First-principles data

| Compound | System | Method | Remark | Result |
|---|---|---|---|---|
| an isolated pair of neutral Ni and Pt atoms | lowest electronic state found, spin-unrestricted | scalar-relativistic LDA | unlike r2SCAN's | N↑ − N↓ at 1.1 Å separation 0.00; N↑ − N↓ at 1.2 Å separation 0.00; N↑ − N↓ at 1.3 Å separation 0.00 |
| HfO2 (Pca2₁) doped with Ce at 9.38% of the cation sublattice | stress-free, one quasi-random Hf29Ce3O64 cell, single domain, axis 1 the long one and 3 along the polarization as counted from fluorite | r2SCAN | not checked against measurements | e33 -1.40 C/m²; e31 -1.80 C/m²; e32 -1.40 C/m²; e15 -0.26 C/m²; e24 0.63 C/m² |